Simulation summary

## niobium hydride Nb₂H in C222
SOGGA results
bulk modulus B: 192 GPa